DFT results

According to optB88-vdW//rev-vdW-DF2, the dissociation of adsorbed HCHO into adsorbed HCO and H on F-precovered Mo(110) (10.7 F atoms per nm²) (1.12 nm² surface supercell) (remark: the same calculation in rev-vdW-DF2 missed its lab check on clean surfaces' barriers; the layer has a lower arrangement that the search missed; the layer rearranges into a higher form than its reference, and a lower one may exist) has a change in transition-state energy from the clean surface, with both energies relative to the gas of 0.41 eV. At the rev-vdW-DF2 level, dissociation of adsorbed H₂ into 2 adsorbed H on Ir(111) precovered with 2.5 N,N'-dimethylacetamidinate per nm² (1.61 nm² cell, Me-amd: N,N'-dimethylacetamidinate) (remark: this method missed its lab check on clean surfaces' barriers; the saddle is mainly another motion than the bond's breaking; the clean surface's cell may differ in width; the clean surface's value is doubtful) shows a change in transition-state energy from the clean surface, with both energies relative to the gas of 0.12 eV.